Calculated properties

CaTb2Te4 [P2/m]
functional: r2SCAN+rVV10
electron DOS effective mass: 0.55 m0
conduction band effective density of states Nc at room temperature: 1e+19 per cm³
ΔE to next CB: 0.11 eV
mh: 0.52 m0
hole density-of-states effective mass: 0.80 m0
300 K effective density of valence-band states NV: 1.8e+19 per cm³

BaAuScSe3 [#11]
functional: r2SCAN+rVV10
electron DOS effective mass: 0.63 m0
conduction band effective density of states Nc at room temperature: 1.3e+19 per cm³
ΔE to next CB: 0.36 eV
mh: 0.50 m0
hole density-of-states effective mass: 0.73 m0
300 K effective density of valence-band states NV: 1.6e+19 per cm³